Calculated properties

La2RhNi3Si4 (space group P-4m2), neutral interstitial La, relative to the pure elements, supercell of 30 atoms by r²SCAN -> ΔEf 4.96 eV